Simulation summary

| Compound | System | Method | Remark | Initial-state ΔBE(Ga 1s) vs. the Ga mean in the defect-free film [eV] | Initial-state Ga 1s core-level binding energy shift relative to the same atom in the defect-free structure [eV] |
|---|---|---|---|---|---|
| amorphous InGaZnO4 of low density (4.75 g/cm³) | Ga atom (with a share of the trapped electrons; neighbours O at 1.83, 1.88 and 1.88 Å; nearest metal In at 2.74 Å; 6.31 Å from the defect) at interstitial H (charge -1; as a hydroxyl; nearest metals In at 2.7 Å, In at 2.8 Å, In at 2.8 Å, Ga at 2.8 Å and Ga at 2.9 Å) | r²SCAN | not checked against measurements; a learned potential made the glass; it may ionize in a larger cell; metals trap two of the electrons, and in HSE06 such forms are almost never as stable as charge +1; includes a lasting rearrangement of the glass; without the cell's charged background, about 0.2 eV higher per unit of positive charge; with the core hole its sign may differ | 0.05 | -0.19 |